Computed values

r2SCAN+rVV10 predicts that the reaction Hf(OiPr)4 → Hf(OiPr)3* + OiPr* (Hf(OiPr)4 = tetraisopropoxohafnium) at a full inhibitor layer of butanethiol (bound by BuSH → C4H9* + S* + ½ H2; 2.7 per nm²), less one molecule per cell, on clean tungsten (110) surface (1.48 nm² supercell) (remark: not checked against measurements; a higher saddle may lie on the way; an unconfirmed saddle; the inhibitors move aside, over an unknown barrier) has a transition-state energy referenced to the reactants at infinite separation of -1.27 eV, an energy barrier with respect to the adsorbed state of 0.87 eV and an increase in TS energy caused by the inhibitor, relative to the uninhibited surface, each at its best site of 2.21 eV. ωB97M(2)//PBE0-D3(BJ) gives the gas-phase reaction Hf(OMe)4(NCMe) → Hf(OMe)4 + MeCN (NCMe: acetonitrile) (remark: not checked against measurements) a bond dissociation enthalpy at 298 K of 27.8 kJ/mol. DFT (r2SCAN) gives a free-standing 0.8 nm thick (0001) film of MoP (P-6m2) (5 atomic layers, both faces Mo-terminated, with 5.5 N atoms/nm² adsorbed in an ordered layer on the top face, 300 K, current along [11-20]) (remark: not checked against measurements; for the clean film: magnetic here, unlike the bulk, perhaps spuriously; for the clean film: functionals differ widely on its moments) a ballistic conductance normalised by that of the bare film for the same transport direction of 0.498. PBE0-D3(BJ)//ωB97X-D3(BJ) predicts that the electron-attachment-induced fragmentation of vapor-phase SiClBr₂ into SiBr₂⁻ and neutral Cl (remark: not checked against measurements) has a thermochemical threshold Eth(0 K) of 1.46 eV. rev-vdW-DF2//r2SCAN+rVV10 predicts that atomic H adsorbed on graphite(0001) (coverage 0.77 per nm²) (remark: not checked against measurements) has an energy of adsorption, negative when adsorption is favorable of -0.95 eV and an energy of adsorption from half an isolated H₂ molecule of 1.48 eV. ωB97M-V//ωB97X-D3(BJ) gives the gas-phase dissociation CuH2⁻ → CuH + H⁻ (remark: not checked against measurements; the double hybrid and the other functionals disagree) an E_diss at 0 K of 3.04 eV. RPBE on r2SCAN+rVV10 geometries gives a short-circuited TiN(111)/Al₀.₆₇Sc₀.₃₃N(0001)/TiN(111) capacitor with a wurtzite film and Ti-terminated electrodes (8 cation planes thick, ordered alloy with zigzag chains of the rarer cation, at -2% biaxial strain, rock-salt TiN strained to fit the film, abrupt single-domain model) (remark: the same calculation in r2SCAN+rVV10 missed its lab check; the electrode is strained by up to 7.5%; includes any change in the interface's bonding) a change in the interfacial barrier EC − EF on ferroelectric switching (P away from minus toward the electrode) of -1.12 eV. transition-state theory on rev-vdW-DF2//r2SCAN+rVV10 gives the reaction Ru(dmbd)(CO)3 → Ru(dmbd)(CO)2* + CO* (Ru(dmbd)(CO)3 = tricarbonyl(2,3-dimethylbutadiene)ruthenium) at a full inhibitor layer of butanal (bound by butanal → C4H7O* + ½ H2; 5.6 per nm²) on bare TiN(100) (1.78 nm² cell, gas at 10 Pa) (remark: not checked against measurements; a higher saddle may lie on the way; from a constrained structure, not a true saddle; the inhibitors move aside, over an unknown barrier; the true top may be higher; with estimated vibrations) a log10(k/s⁻¹) from the adsorbed state at 250 °C of -19.5. transition-state theory on ωB97M-V//r2SCAN+rVV10 predicts that the reaction O-H* + Hf(NEtMe)4 → O-Hf(NEtMe)3* + HNEtMe (Hf(NEtMe)4 = tetrakis(ethylmethylamido)hafnium) at a full inhibitor layer of (dimethylamino)trimethylsilane (bound by SiMe3(NMe2) + H* → SiC3H9* + C2H7N; 2.5 per nm²) on amorphous HfO₂ surface with an OH density of 6.7 nm⁻² (surface cell area 1.19 nm², p = 10 Pa) (remark: not checked against measurements; a surface atom is drawn up, over an unknown barrier; one patch of a glass that a learned potential made; other bonds change too; with estimated vibrations) has an Arrhenius desorption energy E_des of the gaseous product, T = 250 °C of 1.07 eV and a log10 of the rate coefficient for desorption of the gaseous product in s⁻¹ at 250 °C of 6.2. ωB97M-V//ωB97X-D3(BJ) gives gaseous SnCl(OH2) (name: aquachlorotin) (remark: not checked against measurements) an adiabatic electron affinity for forming the anion as weakly bound fragments of 1.30 eV. r2SCAN ΔSCF on r2SCAN+rVV10 geometries gives an O atom (in HO2; bonded to H and O, and to Ru of the surface) of reacted O2 (turned into HO2 (with H from the slab, on Ru)) on Ru(0001) surface with a monolayer of hydrogen adsorbed at fcc hollow sites (surface coverage 0.99 nm⁻²) (remark: not checked against measurements; other products may be lower) an O 1s binding energy shift relative to O bonded to 2 H in gas-phase H₂O, with the work function of the adsorbate-free surface added of -2.68 eV, an initial-state contribution to ΔCEBE(O 1s) w.r.t. O bonded to 2 H in an isolated H₂O molecule, with the work function φ of the adsorbate-free slab added of 3.01 eV and a core-hole relaxation component of the oxygen 1s binding energy shift relative to O bonded to 2 H in an isolated H₂O molecule, vacuum-aligned by adding the work function of the adsorbate-free slab of -5.69 eV. DFT-PBEsol predicts that rutile-phase TiO₂ containing 2 Y in place of Ti and 1 vacant O site per 8 formula units (Imm2 symmetry, lowest in energy of the configurations tested, relaxed at zero stress) (remark: not checked against measurements) has a lowest optical phonon frequency ω(Γ) for the 23-atom cell with no LO-TO correction of 48 1/cm and a highest zone-centre optical phonon frequency in the 23-atom cell without LO-TO splitting of 809 1/cm. ωB97X-D3(BJ) gives gaseous IF6⁻ (singlet, anion of: iodine hexafluoride) a minimum center–ligand bond length r(I–F) of 1.892 Å, a longest I–F distance from the central atom to a ligand of 2.049 Å, a smallest F–I–F valence angle of 82 degrees and a largest fluorine–iodine–fluorine bond angle of 160 degrees. rev-vdW-DF2 predicts that an isolated Ta adatom on clean β-Mo₂N(001) (remark: the same calculation in r2SCAN+rVV10 missed its lab check on metal adatoms; one such structure, met by chance) has an E_ads relative to the isolated atom, incorporated or surface-restructured configuration of -7.171 eV. PBEsol on r2SCAN geometries gives Siᵢ migration in titanium monocarbide (Fm3̄m) (remark: not checked against measurements) a barrier to long-range 3D migration of 2.61 eV and a solution energy at the highest saddle point, relative to bulk Si of 7.85 eV. r2SCAN+rVV10//rev-vdW-DF2 gives Co(iPr-amd) adsorbed on Co/Si-terminated CoSi(100) (iPr-amd: N,N'-diisopropylacetamidinate) (remark: the same calculation in rev-vdW-DF2 missed its lab check; the energy of spin polarization is rev-vdW-DF2's; the slab's lower magnetic state isn't used) a formation energy w.r.t. Co(s) + CH₄(g) + NH₃(g) + H₂(g) of 6.34 eV. ωB97M-V//r2SCAN+rVV10 gives the reaction La* + 3 F* + 3 SiBr4(g) → La vacancy + LaBr3(g) + 3 SiFBr3(g) at a top La atom (originally bonded to 9 F) on LaF₃(0001) facet (1.33 nm² surface cell) (remark: r2SCAN+rVV10 missed its lab check on which materials etch) an overall ΔE per removed atom of 4.87 eV. r2SCAN+rVV10 gives a free-standing rock-salt (Fm-3m) MgO(110) slab with 10 cation layers (2×2 supercell, 2 × (O adsorbed as peroxide) per 50 Å² cell on each surface) (remark: not checked against measurements) a surface formation energy (mean of both faces, relative to the crystal and free O2 at 0 K) of 2.44 J/m^2, an energy relative to the bulk rock salt (Fm-3m) phase and free O2 at 0 K of 378.3 meV per cation, a surface peroxide formation energy E_f per extra O atom (bare slab reference, O₂ reservoir, negative if favorable) of -0.400 eV, an abs(E_vac(top face) − E_vac(bottom face)) of 0.00 eV and an ionization potential change ΔI compared with the bare slab (bulk valence band top to vacuum level, both faces averaged) of 0.21 eV. PBE0-D3(BJ)/SMD//B3LYP-D4 gives the aqueous cleavage of the Si-O bond of Si(OH)3-OB(OH)2 (a cluster model of borosilicate glass) by HF with H3O⁺ (3 further explicit waters, etchant at 1 mol/L, its parts already together, associative path) (remark: this method missed its lab check) a Gibbs free energy of association of the separated reactants into the reactant complex at 25 °C of 16.5 kJ/mol, a G_rel of the 1st TS (Si–F formation with 2-fold H transfer, 25 °C, separated reactants as reference) of 58.5 kJ/mol, a Gibbs free energy of the intermediate (adduct) relative to the separated reactants at 25 °C of 27.9 kJ/mol, a Gibbs free energy of TS2 (Si–O bond cleavage with 2 H transfers) relative to the separated reactants at 25 °C of 45.3 kJ/mol and a product-complex free energy at 25 °C, referenced to the free reactants of 3.3 kJ/mol. B2GP-PLYP-D3(BJ)//ωB97X-D3(BJ) predicts that the electron-attachment-induced fragmentation of vapor-phase SeOF₃ into SeF₃⁻ and neutral O (remark: not checked against measurements) has a thermochemical threshold Eth(0 K) of -0.61 eV. r2SCAN+rVV10 gives a C atom (in C7H9Ru; bonded to 2 H and 2 C) of the adsorbed product of the step O-H* + Ru(EtCp)(dmpd) → O-Ru(EtCp)* + Hdmpd (dmpd = 2,4-dimethylpentadienyl) on α-cristobalite SiO₂(101) surface with 4.9 single silanol groups per nm² (surface coverage 0.61 nm⁻²) (remark: the product may have lower forms) a C–H bond length of 1.10 Å, a minimum bond distance r_min(C–C) of 1.49 Å, a longest C–C bond length of 1.53 Å and a height along the surface normal, measured from the adsorbate-free slab's topmost heavy atom of 2.9 Å. transition-state theory on optB88-vdW//r2SCAN+rVV10 predicts that RuO4 adsorbed on a full inhibitor layer of hexafluoroacetylacetone (enol) (bound by Hhfac → C5HO2F6* + ½ H2; 2.7 per nm²), less one molecule per cell, on bare Cu(111) (1.48 nm² cell) (remark: not checked against measurements; with estimated vibrations) has an activation energy for molecular desorption from the Arrhenius equation at 250 °C of 2.81 eV, a log10 of the first-order rate constant for molecular desorption in s⁻¹ at 150 °C of -16.4, a log10 of the first-order rate constant for molecular desorption in s⁻¹ at 250 °C of -10.0 and a log10 of the first-order rate constant for molecular desorption in s⁻¹ at 350 °C of -5.7. r2SCAN with semicore states gives a Ga atom (bonded to 4 O at 1.85 to 1.89 Å) (the lower in coupling of 2 such) in InGaZnO₄ quenched into the amorphous state at 3 K ps⁻¹ (quenched structure 5, no defects) (remark: such values missed their lab check; a learned potential made the glass) a nuclear quadrupole coupling constant C_Q of ⁷¹Ga of -11.0 MHz. r2SCAN-D4//ωB97X-D3(BJ) gives the prereaction complex for MoO₂Br₂(g) + SiH₃OH(g) → MoO₂(OSiH₃)Br(g) + HBr(g) (singlet; second reactant: a molecular model of a lone silanol, in its smallest model; surface modeled: silica) (remark: not checked against measurements) a H_rel (298 K, separated reactants as zero) of -26.9 kJ/mol.